When an In atom (bonded to 4 O and 1 H; to 5 O without the defect; 1.83 Å from the defect) at interstitial H (charge -1; as H on metal; nearest metals Zn at 1.6 Å, In at 1.8 Å, In at 3.4 Å, In at 3.4 Å and Zn at 3.4 Å) in non-crystalline InGaZnO₄ formed by cooling at 3 kelvin per picosecond is calculated with LAK on r²SCAN geometries (remark: such values missed their lab check, which had only other elements; a learned potential made the glass; usually not the lowest form at this charge; includes a lasting rearrangement of the glass), the nuclear quadrupole interaction constant C_Q(¹¹⁵In) is 357 MHz.